DFT results

cubic ordered AlAs0.75P0.25 (P-43m, cubic)
functional: PBE
calculated band gap: 1.38 eV